First-principles data

Y₃Al₅O₁₂, nickel diffusing interstitially, garnet, net charge 0 / RPA+ on r2SCAN's orbitals (remark: this method missed its lab check) / ΔEm for three-dimensional migration: 0.70 eV
HfO₂, vacancy-mediated niobium diffusion on the hafnium sublattice, polar orthorhombic, triply negative / r2SCAN (remark: The r2SCAN search in the smaller supercell gave a path whose top lies 0.3 eV above this path's highest saddle in that same cell; this method missed its lab check) / migration barrier along [0 0 1]: 2.63 eV
Y₂O₃, nickel diffusing interstitially, bixbyite, net charge 0 / RPA+ on HSE06's orbitals (remark: this method missed its lab check) / ΔEm for three-dimensional migration: 1.53 eV
Si, aluminum diffusing interstitially, diamond-cubic, singly positive / RPA+ on r2SCAN's orbitals (remark: r2SCAN's gap at that k-point is only 0.29 eV in one structure, and the RPA is unsure at small gaps) / migration energy (at least along the [1 0 1̄] direction): 1.21 eV
SiC, vanadium diffusing interstitially, 3C, doubly positive, unpaired electrons: 3 / RPA+ on HSE06's orbitals (remark: If the spin changes on the way, to 1 unpaired electrons, the barrier in r2SCAN could be as low as 2.49 eV; If the spin changes on the way, to 1 unpaired electrons, the barrier in HSE06 could be as low as 2.58 eV; this method missed its lab check) / ΔEm for three-dimensional migration: 2.97 eV
HfZrO₄ (Pc), lithium diffusing interstitially, ordered ferroelectric, singly positive / r2SCAN / migration barrier along [1 0 0]: 1.18 eV / upper bound on the migration barrier in the (0 1 0) plane: 1.74 eV / upper bound on the 3D migration barrier: 2.99 eV
ZnTe, aluminum diffusing interstitially, zinc-blende, singly positive / r2SCAN (remark: this method missed its lab check) / ΔEm for three-dimensional migration: 1.14 eV
clinoenstatite (MgSiO₃) (P2₁/c), V_Mg migration, ion charge: 2, path: the easiest / HSE06 on a learned potential's paths / migration energy: 1.23 eV
BAs (F4̄3m), lithium diffusing interstitially, zinc-blende, singly positive / HSE06 / ΔEm for 3D migration: 1.40 eV
ZnS, Mg migration by the interstitial mechanism, zinc-blende, charge +2 / CCSD(T) embedded in RPA+ (remark: this method missed its lab check) / ΔEm for three-dimensional migration: 0.94 eV
BN, zinc diffusing interstitially, hexagonal, doubly positive / r2SCAN (remark: this method missed its lab check) / barrier height for (0 0 1) in-plane migration: 0.31 eV
Si₃N₄ (P6₃/m), sulfur diffusing interstitially, β-phase, net charge 0 / HSE06 / migration barrier along [0 0 1]: 0.83 eV